Relaxed structures from a DFT study of interstitial C near the interface of nitrided SiO2 on 4H-SiC(11-20)

They can include metastable forms and reference structures, such as a clean host or a free molecule. Learned potentials proposed many of the starting structures, and made any amorphous part.

A periodic cell (C69H4N12O60Si107, charge +1, net moment 1 μB), relaxed in r2SCAN:
252
Lattice="10.6618 0 0 0 10.0772 0 0.2082 1.0451 27.3764" pbc="T T T"
C 2.702 2.113 0.526
Si 2.607 0.158 0.555
Si 0.924 2.865 0.598
Si 7.997 0.389 0.702
Si 4.567 5.265 0.724
Si 9.919 5.373 0.651
Si 0.895 7.832 0.722
Si 6.178 7.802 0.678
C 6.283 9.676 0.681
Si 6.25 2.838 0.761
N 0.845 4.627 0.82
N 4.598 7.019 0.833
N 0.979 9.593 0.824
N 7.833 2.137 0.896
N 6.189 4.59 0.879
N 9.972 7.125 0.874
Si 0.051 0.229 2.139
C 0.019 2.115 2.107
C 8.908 4.657 2.104
C 7.168 7.16 2.141
Si 3.613 7.736 2.11
Si 8.94 7.79 2.148
C 3.599 9.639 2.09
C 8.939 9.69 2.14
Si 5.358 0.25 2.176
C 5.33 2.134 2.232
Si 3.56 2.72 2.16
Si 8.892 2.767 2.154
C 3.555 4.619 2.17
Si 1.791 5.255 2.16
Si 7.14 5.273 2.175
C 1.84 7.139 2.172
Si 2.697 0.191 3.666
Si 8.061 0.243 3.719
C 2.669 2.071 3.683
C 8.054 2.147 3.743
Si 0.899 2.733 3.69
Si 6.258 2.755 3.749
C 0.905 4.627 3.712
C 6.267 4.657 3.75
Si 4.466 5.233 3.707
Si 9.793 5.272 3.698
C 4.488 7.149 3.663
C 9.784 7.173 3.718
Si 0.893 7.782 3.689
Si 6.273 7.792 3.717
C 0.916 9.671 3.715
C 6.274 9.678 3.715
Si 3.478 7.788 5.058
Si 3.572 2.671 5.224
C 3.549 4.523 5.195
Si 1.795 5.238 5.244
C 1.758 7.149 5.22
Si 0.063 0.239 5.267
Si 5.403 0.223 5.259
C 0.051 2.135 5.265
C 5.374 2.112 5.283
Si 8.94 2.772 5.274
C 8.927 4.662 5.265
Si 7.144 5.285 5.287
C 7.156 7.191 5.295
Si 8.957 7.803 5.272
C 3.608 9.649 5.258
C 8.948 9.692 5.27
C 4.251 6.791 6.399
Si 4.449 5.02 6.731
Si 8.107 0.289 6.819
C 2.72 2.119 6.814
C 8.075 2.163 6.829
Si 6.285 2.739 6.822
Si 0.944 2.759 6.812
C 6.273 4.631 6.824
C 0.946 4.655 6.816
Si 9.83 5.285 6.812
C 9.848 7.182 6.823
Si 0.963 7.804 6.808
C 0.949 9.687 6.822
C 6.327 9.771 6.823
Si 2.715 10.31 6.821
Si 6.526 7.931 6.893
C 4.785 7.575 7.305
C 0.069 2.149 8.364
C 5.394 2.158 8.368
Si 3.604 2.744 8.38
Si 8.954 2.777 8.378
C 3.614 4.636 8.357
C 8.949 4.662 8.361
Si 1.847 5.293 8.354
Si 7.173 5.284 8.369
C 1.875 7.203 8.359
C 7.255 7.182 8.415
Si 9.014 7.814 8.389
C 8.967 9.705 8.368
C 3.6 9.786 8.414
Si 0.078 10.334 8.383
Si 5.409 10.359 8.379
Si 3.57 7.948 8.616
C 2.715 2.174 9.943
C 8.057 2.156 9.917
Si 0.938 2.783 9.918
Si 6.28 2.785 9.908
C 0.954 4.671 9.897
C 6.286 4.677 9.908
Si 4.51 5.29 9.91
Si 9.838 5.293 9.911
C 9.876 7.188 9.918
Si 0.974 7.818 9.924
Si 6.321 7.822 9.935
C 0.959 9.708 9.94
C 6.294 9.706 9.897
Si 8.076 10.339 9.915
C 4.538 7.192 10.003
Si 2.716 10.377 9.967
C 5.395 2.171 11.436
C 3.633 4.68 11.448
Si 1.846 5.288 11.445
C 1.87 7.196 11.44
Si 5.413 10.347 11.44
C 10.716 2.153 11.453
Si 3.605 2.793 11.485
Si 8.932 2.767 11.479
C 8.939 4.662 11.456
Si 7.167 5.307 11.459
C 7.202 7.203 11.451
Si 3.645 7.822 11.534
Si 8.987 7.821 11.456
C 3.623 9.721 11.487
C 8.953 9.712 11.457
Si 10.728 10.333 11.499
Si 0.903 2.744 13.03
Si 6.265 2.792 13
C 0.945 4.647 12.988
C 6.281 4.683 13.031
Si 4.497 5.312 13.023
Si 9.857 5.304 12.978
C 9.904 7.191 12.981
Si 1.007 7.811 13.002
Si 6.337 7.82 13.015
C 6.305 9.714 12.972
Si 8.082 10.32 13.033
Si 2.716 10.363 13.042
C 8.033 2.147 13.053
C 2.679 2.168 13.059
C 4.572 7.195 13.07
C 0.963 9.7 13.094
N 10.586 2.024 14.337
N 5.237 2.162 14.27
N 3.504 4.645 14.326
N 2.027 7.127 14.26
N 7.341 7.158 14.305
Si 1.895 5.391 14.431
N 9.022 9.599 14.363
Si 5.36 10.477 14.399
Si 3.657 2.894 14.494
Si 7.256 5.397 14.491
Si 3.598 7.845 14.531
Si 8.952 7.837 14.468
C 3.66 9.711 14.515
Si 9.004 2.786 14.557
C 9.012 4.688 14.56
Si 10.61 10.349 14.584
H 3.158 10.072 15.423
O 6.362 10.124 15.599
O 0.931 5.166 15.742
H 8.419 2.287 15.82
O 6.468 4.939 15.822
O 9.664 7.125 15.769
Si 9.993 5.512 15.94
O 3.158 2.535 16.013
O 4.181 7.335 15.951
O 0.455 9.896 16.085
O 4.168 4.692 17.142
Si 6.415 10.024 17.185
Si 5.752 5.056 17.252
Si 3.348 3.331 17.436
O 9.546 5.051 17.421
Si 4.657 7.604 17.473
O 7.799 9.342 17.588
O 5.159 9.128 17.652
Si 0.542 9.973 17.723
O 6.432 1.424 17.783
O 5.862 6.572 17.787
O 0.396 1.45 18.107
O 1.908 3.586 18.09
O 6.423 4.004 18.268
O 1.968 9.429 18.257
O 4.235 2.509 18.522
O 3.449 7.339 18.508
O 10.096 9.145 18.581
Si 5.844 2.569 18.732
Si 0.953 2.656 19.01
Si 9.882 5.017 19.005
Si 8.54 9.274 19.018
O 0.436 6.049 19.32
Si 2.745 8.521 19.357
O 10.336 3.533 19.458
O 7.895 8.009 19.784
O 8.622 5.478 19.92
O 8.269 10.576 19.953
O 3.929 9.356 20.067
O 1.834 2.116 20.248
O 6.316 2.325 20.24
O 1.778 7.926 20.511
Si 0.66 6.794 20.747
Si 8.432 6.858 20.77
Si 7.212 1.192 20.974
O 9.896 7.4 21.239
Si 4.558 9.784 21.486
O 6.144 10.142 21.468
Si 2.344 1.818 21.735
O 3.742 1.036 21.888
O 1.043 5.711 21.897
O 7.453 6.626 22.026
O 8.069 1.942 22.13
O 1.153 0.963 22.442
O 4.295 8.565 22.517
O 2.61 3.169 22.593
O 9.698 4.096 22.641
O 7.01 4.207 22.918
Si 8.335 3.268 23.03
Si 0.189 5.145 23.155
Si 6.829 5.781 23.272
O 5.291 6.284 23.538
Si 4.925 7.86 23.82
O 10.173 6.351 23.962
Si 1.004 10.831 24.035
O 6.371 8.52 24.053
Si 2.304 3.377 24.165
O 1.213 4.548 24.249
O 10.12 10.703 24.422
O 1.896 9.574 24.482
O 8.581 2.786 24.568
O 7.671 5.973 24.654
O 1.63 2.046 24.792
O 3.609 3.7 25.05
O 8.88 8.249 25.018
O 7.547 10.516 25.006
Si 9.08 6.648 25.087
O 3.984 8.193 25.113
Si 8.884 1.324 25.174
Si 7.426 8.924 25.173
Si 2.826 9.15 25.726
Si 4.034 3.965 26.576
O 9.504 6.108 26.559
O 6.927 8.383 26.611
O 3.369 10.465 26.587
H 0.381 3.59 26.749
O 9.16 1.302 26.767
O 5.583 3.449 26.816
O 4.1 5.594 26.797
O 1.849 8.355 26.752
H 5.952 11.071 27.168

A periodic cell (C69H4N12O60Si107, charge +1, net moment 1 μB), relaxed in r2SCAN:
252
Lattice="10.6618 0 0 0 10.0772 0 0.2082 1.0451 27.3764" pbc="T T T"
C 2.709 2.151 0.548
Si 2.622 0.191 0.576
Si 0.934 2.899 0.618
Si 8.003 0.42 0.706
Si 4.576 5.308 0.746
Si 9.936 5.407 0.655
Si 6.188 7.837 0.688
Si 0.92 7.867 0.738
C 6.29 9.71 0.687
Si 6.254 2.873 0.761
N 0.86 4.662 0.839
N 0.991 9.63 0.834
N 7.839 2.171 0.897
N 6.199 4.626 0.874
N 4.615 7.058 0.891
N 9.998 7.156 0.881
Si 0.06 0.27 2.146
C 0.029 2.159 2.129
C 8.926 4.688 2.105
C 7.196 7.193 2.136
C 3.604 9.683 2.116
C 8.951 9.721 2.143
Si 5.362 0.284 2.182
C 5.329 2.166 2.229
Si 3.566 2.766 2.181
Si 8.896 2.797 2.159
C 3.563 4.665 2.196
Si 1.805 5.298 2.168
Si 7.156 5.306 2.165
C 1.863 7.177 2.19
Si 3.636 7.778 2.183
Si 8.968 7.821 2.155
Si 2.712 0.244 3.696
Si 8.055 0.257 3.715
C 2.682 2.144 3.721
C 8.038 2.155 3.732
Si 0.911 2.768 3.722
Si 6.247 2.78 3.743
C 6.259 4.674 3.714
Si 4.503 5.299 3.711
Si 9.799 5.311 3.701
C 4.514 7.2 3.744
C 9.824 7.207 3.732
Si 0.947 7.845 3.701
Si 6.292 7.822 3.71
C 0.928 9.716 3.711
C 6.273 9.711 3.717
C 0.927 4.678 3.762
Si 1.96 5.445 5.121
C 10.672 2.091 5.246
C 8.835 4.648 5.192
Si 7.097 5.297 5.244
C 1.867 7.284 5.22
Si 0.04 0.203 5.257
Si 5.396 0.266 5.267
C 5.366 2.16 5.289
Si 3.577 2.772 5.269
Si 8.899 2.752 5.266
C 3.647 4.668 5.261
C 7.157 7.188 5.261
Si 8.934 7.804 5.264
Si 3.646 7.853 5.268
C 3.618 9.727 5.259
C 8.926 9.684 5.269
C 8.042 2.137 6.829
C 2.686 2.151 6.836
Si 6.262 2.771 6.824
C 0.408 4.259 6.814
C 6.275 4.661 6.821
C 1.463 5.042 6.835
Si 4.516 5.298 6.83
Si 9.556 5.279 6.764
C 9.827 7.14 6.803
C 4.497 7.194 6.823
Si 0.962 7.769 6.812
Si 6.279 7.81 6.81
C 0.936 9.674 6.831
C 6.274 9.698 6.81
Si 2.728 10.312 6.821
Si 8.052 10.315 6.819
Si 0.845 2.486 6.865
C 7.165 7.17 8.348
C 10.67 2.039 8.437
C 5.386 2.143 8.361
Si 8.912 2.731 8.391
Si 3.612 2.76 8.39
C 3.72 4.649 8.42
C 8.893 4.631 8.386
Si 7.131 5.282 8.385
C 1.872 7.223 8.391
Si 3.649 7.829 8.38
Si 8.943 7.78 8.36
C 3.621 9.707 8.367
C 8.931 9.659 8.361
Si 10.704 10.249 8.415
Si 5.401 10.33 8.357
Si 2.036 5.367 8.533
C 2.721 2.133 9.929
C 8.039 2.123 9.929
Si 0.943 2.734 9.925
Si 6.269 2.757 9.913
C 0.967 4.637 9.885
C 6.304 4.645 9.937
Si 9.84 5.277 9.899
C 4.529 7.182 9.92
C 9.852 7.167 9.889
Si 0.966 7.801 9.93
Si 6.301 7.805 9.902
C 6.283 9.689 9.889
Si 2.733 10.314 9.928
Si 8.059 10.307 9.916
Si 4.56 5.284 9.957
C 0.959 9.671 9.952
C 5.388 2.145 11.438
C 1.864 7.164 11.433
C 7.196 7.182 11.425
Si 8.98 7.796 11.44
Si 5.408 10.321 11.43
C 10.717 2.129 11.461
Si 8.932 2.742 11.48
Si 3.603 2.762 11.482
C 8.956 4.637 11.451
C 3.636 4.655 11.459
Si 1.849 5.259 11.463
Si 7.184 5.285 11.463
Si 3.646 7.798 11.47
C 3.62 9.694 11.469
C 8.953 9.687 11.451
Si 10.728 10.307 11.502
Si 0.903 2.717 13.037
Si 6.265 2.769 12.998
C 0.948 4.62 12.995
C 6.286 4.66 13.03
Si 4.5 5.289 13.025
Si 9.863 5.28 12.976
C 4.568 7.171 13.029
C 9.903 7.167 12.967
Si 1.009 7.786 12.996
Si 6.334 7.797 12.991
C 6.304 9.691 12.962
Si 2.717 10.336 13.027
Si 8.081 10.296 13.026
C 2.679 2.143 13.057
C 8.033 2.124 13.052
C 0.963 9.674 13.093
N 10.585 2.001 14.341
N 5.238 2.14 14.269
N 3.508 4.624 14.33
N 2.031 7.103 14.253
N 7.339 7.136 14.284
Si 1.9 5.37 14.435
N 9.022 9.576 14.356
Si 5.362 10.454 14.39
Si 3.658 2.871 14.493
Si 7.256 5.377 14.486
Si 3.606 7.821 14.501
Si 8.949 7.815 14.452
C 3.664 9.686 14.498
Si 9.002 2.764 14.557
C 9.013 4.666 14.556
Si 10.61 10.325 14.585
H 3.156 10.041 15.405
O 6.37 10.11 15.589
O 0.931 5.15 15.742
H 8.416 2.268 15.819
O 6.47 4.926 15.82
O 9.661 7.108 15.755
Si 9.991 5.496 15.934
O 4.202 7.313 15.918
O 3.156 2.516 16.013
O 0.453 9.883 16.09
O 4.165 4.678 17.136
Si 5.748 5.044 17.247
Si 6.411 10.014 17.176
Si 3.343 3.319 17.433
O 9.537 5.045 17.416
Si 4.653 7.592 17.447
O 5.151 9.117 17.629
O 7.794 9.338 17.593
Si 0.541 9.968 17.728
O 6.419 1.414 17.776
O 5.855 6.561 17.779
O 0.391 1.445 18.113
O 1.902 3.578 18.084
O 6.418 3.993 18.263
O 1.97 9.437 18.265
O 4.228 2.501 18.524
O 3.434 7.333 18.471
O 10.093 9.139 18.584
Si 5.837 2.56 18.728
Si 0.944 2.657 19.011
Si 9.872 5.015 19
Si 8.537 9.275 19.021
O 0.43 6.044 19.312
Si 2.752 8.51 19.346
O 10.323 3.531 19.451
O 7.889 8.013 19.791
O 8.614 5.481 19.915
O 8.272 10.579 19.955
O 3.949 9.319 20.063
O 6.313 2.32 20.235
O 1.821 2.138 20.261
O 1.784 7.913 20.5
Si 0.66 6.79 20.738
Si 8.43 6.859 20.771
Si 7.213 1.194 20.975
O 9.898 7.399 21.233
Si 4.561 9.779 21.48
O 6.148 10.141 21.469
Si 2.349 1.829 21.739
O 3.743 1.037 21.852
O 1.042 5.71 21.891
O 7.457 6.626 22.032
O 8.062 1.954 22.131
O 1.165 0.977 22.459
O 4.294 8.58 22.533
O 2.635 3.17 22.608
O 9.683 4.118 22.634
O 7.001 4.215 22.937
Si 8.329 3.279 23.031
Si 0.181 5.157 23.15
Si 6.833 5.792 23.285
O 5.298 6.304 23.558
Si 4.938 7.882 23.833
O 10.178 6.371 23.959
O 6.39 8.538 24.045
Si 1.02 10.847 24.053
Si 2.307 3.394 24.175
O 1.199 4.549 24.242
O 10.136 10.713 24.439
O 1.919 9.595 24.501
O 8.595 2.798 24.566
O 7.683 5.986 24.663
O 1.644 2.062 24.81
O 8.885 8.266 25.037
O 7.558 10.534 25.013
O 3.597 3.748 25.07
Si 9.091 6.666 25.092
O 4.015 8.228 25.136
Si 8.897 1.341 25.181
Si 7.431 8.943 25.179
Si 2.853 9.183 25.747
Si 4.033 4.008 26.593
O 9.528 6.133 26.563
O 6.906 8.411 26.611
O 3.388 10.501 26.607
O 9.168 1.332 26.773
O 5.583 3.487 26.817
H 0.387 3.629 26.77
O 4.098 5.637 26.823
O 1.878 8.386 26.773
H 5.961 11.101 27.171

A periodic cell (C69H4N12O60Si107, charge +1, net moment 1 μB), relaxed in r2SCAN:
252
Lattice="10.6618 0 0 0 10.0772 0 0.2082 1.0451 27.3764" pbc="T T T"
C 2.698 2.144 0.548
Si 2.604 0.184 0.572
Si 0.923 2.896 0.615
Si 7.987 0.415 0.708
Si 9.921 5.397 0.664
Si 6.166 7.83 0.691
Si 0.896 7.858 0.733
C 6.272 9.703 0.689
Si 6.243 2.867 0.77
N 0.847 4.657 0.842
Si 4.56 5.298 0.758
N 0.973 9.621 0.83
N 7.826 2.164 0.902
N 6.183 4.619 0.891
N 4.591 7.051 0.882
N 9.972 7.15 0.883
Si 0.042 0.261 2.142
C 0.016 2.147 2.12
C 8.907 4.681 2.115
C 7.166 7.185 2.144
C 3.587 9.674 2.112
C 8.931 9.715 2.144
Si 5.346 0.278 2.183
C 5.322 2.16 2.239
Si 3.556 2.759 2.184
Si 8.887 2.792 2.161
C 3.554 4.657 2.207
Si 1.788 5.287 2.188
Si 7.138 5.297 2.185
C 1.835 7.17 2.185
Si 3.606 7.768 2.168
Si 8.938 7.813 2.155
Si 2.685 0.24 3.682
Si 8.044 0.262 3.717
C 2.67 2.134 3.718
C 8.043 2.163 3.744
Si 0.894 2.775 3.707
C 0.912 4.666 3.746
Si 4.471 5.278 3.744
Si 9.794 5.293 3.713
C 4.485 7.183 3.731
C 9.775 7.197 3.731
Si 0.898 7.819 3.694
Si 6.261 7.812 3.714
C 0.904 9.709 3.715
C 6.259 9.701 3.72
Si 6.25 2.777 3.752
C 6.261 4.672 3.753
C 1.784 7.207 5.218
Si 3.562 7.84 5.192
C 3.591 9.707 5.249
Si 5.379 0.251 5.26
Si 10.696 0.259 5.256
C 5.367 2.141 5.29
C 10.694 2.147 5.269
Si 3.583 2.752 5.264
Si 8.919 2.773 5.28
C 3.587 4.641 5.276
C 8.912 4.664 5.27
Si 1.816 5.299 5.289
Si 7.129 5.283 5.29
C 7.105 7.183 5.288
Si 8.901 7.81 5.268
C 8.92 9.697 5.268
Si 0.878 7.835 6.737
C 2.713 2.133 6.829
C 8.04 2.142 6.829
Si 0.928 2.756 6.811
Si 6.263 2.763 6.823
C 0.924 4.646 6.817
C 6.25 4.653 6.835
Si 4.429 5.209 6.846
Si 9.812 5.277 6.809
C 4.397 7.193 6.822
C 9.798 7.177 6.8
Si 6.279 7.823 6.845
C 0.93 9.702 6.812
C 6.26 9.691 6.814
Si 2.704 10.327 6.796
Si 8.05 10.328 6.812
C 3.006 6.618 7.305
Si 1.871 5.205 8.328
C 1.884 7.179 8.261
Si 8.951 7.802 8.348
C 5.401 2.127 8.367
C 10.716 2.134 8.363
Si 3.619 2.702 8.396
Si 8.936 2.759 8.37
C 3.647 4.552 8.439
C 8.937 4.649 8.358
Si 7.158 5.271 8.364
C 7.164 7.172 8.358
C 3.616 9.737 8.372
C 8.942 9.688 8.356
Si 5.421 10.338 8.363
Si 10.716 10.322 8.368
Si 3.718 7.935 8.533
C 2.716 2.121 9.941
C 8.057 2.134 9.918
Si 0.939 2.748 9.912
Si 6.282 2.759 9.907
C 0.958 4.636 9.892
C 6.296 4.648 9.916
Si 4.522 5.24 9.931
Si 9.845 5.263 9.894
C 9.887 7.167 9.861
Si 0.995 7.81 9.914
Si 6.33 7.801 9.916
C 0.962 9.681 9.916
C 6.292 9.684 9.891
Si 2.724 10.33 9.95
Si 8.073 10.32 9.908
C 4.548 7.162 9.953
C 5.397 2.144 11.434
C 10.721 2.123 11.449
C 8.95 4.639 11.448
Si 1.851 5.252 11.434
C 1.881 7.166 11.412
C 7.218 7.176 11.425
Si 9.005 7.797 11.428
C 8.96 9.686 11.442
Si 5.418 10.323 11.431
Si 8.938 2.743 11.473
Si 3.608 2.759 11.482
C 3.637 4.652 11.462
Si 7.179 5.278 11.453
Si 3.656 7.796 11.5
C 3.629 9.689 11.472
Si 10.733 10.306 11.489
C 8.039 2.123 13.047
Si 0.909 2.716 13.024
Si 6.271 2.767 12.996
C 0.953 4.62 12.981
C 6.29 4.658 13.027
Si 4.505 5.282 13.023
Si 9.866 5.277 12.967
C 4.583 7.167 13.037
C 9.915 7.165 12.957
Si 1.016 7.785 12.984
Si 6.351 7.795 12.993
C 6.314 9.688 12.96
Si 2.723 10.335 13.03
Si 8.09 10.296 13.021
C 2.685 2.14 13.056
C 0.97 9.672 13.082
N 2.041 7.099 14.233
N 10.592 1.999 14.33
N 5.244 2.137 14.266
N 3.513 4.62 14.328
N 7.351 7.133 14.282
N 9.031 9.574 14.348
Si 1.904 5.364 14.422
Si 8.962 7.814 14.446
Si 5.37 10.451 14.389
Si 3.663 2.868 14.494
Si 7.264 5.374 14.483
Si 3.612 7.818 14.505
C 3.67 9.683 14.498
Si 9.01 2.763 14.551
C 9.02 4.665 14.552
Si 10.617 10.325 14.579
H 3.166 10.038 15.407
O 6.375 10.103 15.588
O 0.939 5.15 15.734
O 9.676 7.108 15.746
H 8.426 2.265 15.814
O 6.474 4.927 15.816
Si 10 5.496 15.93
O 4.195 7.308 15.924
O 3.162 2.511 16.012
O 0.459 9.883 16.084
O 4.169 4.675 17.131
Si 5.751 5.041 17.244
Si 6.413 10.01 17.176
Si 3.346 3.317 17.433
O 9.546 5.049 17.412
Si 4.653 7.588 17.453
O 5.152 9.113 17.627
O 7.796 9.335 17.592
Si 0.543 9.966 17.725
O 6.417 1.41 17.772
O 5.856 6.557 17.778
O 0.395 1.442 18.108
O 1.904 3.576 18.08
O 6.423 3.989 18.257
O 1.971 9.43 18.261
O 4.23 2.5 18.525
O 3.436 7.329 18.478
O 10.094 9.138 18.579
Si 5.84 2.557 18.727
Si 0.946 2.654 19.009
Si 9.875 5.015 18.999
Si 8.539 9.272 19.021
O 0.433 6.042 19.316
Si 2.75 8.508 19.349
O 10.324 3.528 19.444
O 7.888 8.009 19.788
O 8.615 5.48 19.912
O 8.271 10.575 19.955
O 3.947 9.32 20.062
O 6.316 2.317 20.232
O 1.82 2.136 20.259
O 1.782 7.913 20.502
Si 0.658 6.789 20.743
Si 8.428 6.855 20.771
Si 7.212 1.191 20.976
O 9.894 7.398 21.232
Si 4.558 9.778 21.482
O 6.144 10.14 21.468
Si 2.344 1.828 21.741
O 3.738 1.035 21.854
O 1.036 5.711 21.898
O 7.453 6.623 22.029
O 8.062 1.95 22.13
O 1.156 0.977 22.456
O 4.29 8.577 22.531
O 2.63 3.169 22.609
O 9.68 4.114 22.637
O 6.997 4.212 22.931
Si 8.325 3.276 23.033
Si 0.176 5.155 23.157
Si 6.826 5.788 23.283
O 5.29 6.298 23.551
Si 4.927 7.875 23.834
O 10.169 6.365 23.967
O 6.377 8.53 24.052
Si 1.01 10.844 24.051
Si 2.303 3.391 24.177
O 1.197 4.547 24.245
O 10.126 10.713 24.438
O 1.907 9.59 24.494
O 8.583 2.794 24.567
O 7.673 5.981 24.662
O 1.637 2.058 24.808
O 8.874 8.259 25.042
O 7.548 10.527 25.01
O 3.593 3.741 25.072
Si 9.08 6.659 25.1
O 3.996 8.217 25.132
Si 8.885 1.336 25.182
Si 7.42 8.937 25.185
Si 2.834 9.173 25.744
Si 4.023 4.001 26.599
O 9.51 6.122 26.571
O 6.896 8.405 26.617
O 3.371 10.49 26.604
O 9.152 1.325 26.775
O 5.574 3.483 26.824
H 0.384 3.626 26.763
O 4.087 5.629 26.831
O 1.851 8.379 26.764
H 5.942 11.095 27.174
